Within optPBE-vdW, Al2SiO5 [Pnnm] is found to have a hole mass (harmonic mean over directions) of 3.234 m_e.